We ran WC on Ba2AgN (space group R3m) and found that its volume is 27.7 Å³ per atom. We ran GGA-PBEsol on CaLa2SnN (space group P4/mmm) and found that its theoretical band gap is 0.00 eV. We ran DFT-LDA on In2GaAlN4 (space group P-42m) ((001) biaxial strain, ε = -3%) and found that its theoretical smallest direct gap is 0.834 eV. We ran MACE-MPA-0 (machine-learned potential) on Pb3Hg2S3Te2 (space group R3m) and found that its volume is 28.3 Å³ per atom. We ran PET-MAD-S 1.6 (machine-learned potential) on MgHf2Sn (space group P4/mmm) and found that its lowest optical phonon at the zone centre (negative if imaginary) is 120.9 cm⁻¹. We ran r2SCAN+D3(BJ) on BaCdSnO4 (space group Pmc21) (remark: doubtful: it includes the strain energy of another functional's geometry) and found that its energy of mixing from Ba2SnO4 and Cd2SnO4 in the Pbam structure is 31.88 meV/atom. We ran PET-OMat-S (machine-learned potential) on Ca2RuGa3 (space group R-3m) and found that its lowest optical phonon at the zone centre (negative if imaginary) is 101.7 cm⁻¹. When La2Pt2SbP (space group P3m1) is calculated with GGA-PBEsol, the bulk modulus is 106 GPa. We ran GGA-PBEsol on SrZrF6 (space group Fm-3m) (remark: without LO-TO splitting) and found that its highest zone-center phonon frequency is 611 cm⁻¹. When InCl3 (space group R-3) (pressure: 3 GPa) is calculated with DFT-LDA, the lowest optical phonon at the zone centre (negative if imaginary) is 65.59 cm⁻¹. When InGaP2 (space group C2/m) is calculated with MS-B86bl, the density of states within about 0.4 eV of the Fermi level is 0.480 states/eV per atom. When MgSe2 (space group I4/mcm) is calculated with r²SCAN, the density is 4.815 g/cm³, the mean distance to the nearest neighbour is 2.560 Å, the lattice constant a is 6.027 Å, the lattice constant c is 6.921 Å and the mean distance from the Mg site to its 8 nearest neighbours is 2.900 Å. We ran HSE on Mg4ZnO5 (space group C2/m) and found that its theoretical band gap is 5.40 eV. When NbCoGa2 (space group P4/mmm) is calculated with PBEsol+SOC, the theoretical band gap is 0.00 eV. When Sr4ZrPb3O12 (space group P-1) is calculated with HSE, the theoretical band gap is 2.29 eV. When HfV2N (space group P4/nmm) is calculated with DFT-LDA, the theoretical band gap is 0.00 eV.